DFT-HSE06 run on In_As close to the HfO₂–InAs(001) interface, InAs In-terminated, 8.2 Å deep in InAs, measured from interface 1 (upper cation-terminated (001) face of InAs against HfO₂), 4 In neighbours (remark: one site in one model; one charge is only metastable; this method missed its lab check) finished: E_t − E_v (0/-1), InAs = 0.58 eV, E_c − E(0/-1), InAs = -0.34 eV, (0/-1) charge transition level above the VBM of amorphous HfO₂ = 3.14 eV, E_c − E(0/-1), amorphous HfO₂ = 2.41 eV, E_t − E_v (-1/-2), InAs = 0.88 eV, E_c − E(-1/-2), InAs = -0.63 eV
TASK run on interstitial H in the near-interface region of the Al₂O₃/In-terminated InAs(001) system, 0.9 Å into the amorphous Al2O3 from interface 2, the lower cation-terminated (001) face of InAs against Al2O3, bonded to 1 O at charge +1, bonded to 1 Al at charge -1 (remark: one site in one model; one charge is only metastable; includes a wider rearrangement of the stack; not converged with the cell's size; its depth differs with its charge; the same calculation in HSE06 missed its lab check) finished: E_t − E_v (+1/-1), InAs = 1.22 eV